NbMnPt14 [P4/mmm, #123], neutral point defect V_{Pt} (site 2 of 5), 32-atom supercell
functional: r²SCAN+rVV10
remark: doubtful
total spin magnetic moment of the cell: 9.12 Bohr magnetons

InRhCu10 [Cm, #8]
functional: DFT (PBEsol)
near-Fermi-level density of states (DOS, window half-width ≈ 0.4 eV): 0.363 states/eV per atom
mixing energy relative to RhCu5 and InCu5 in the Amm2 structure: -48.16 meV per atom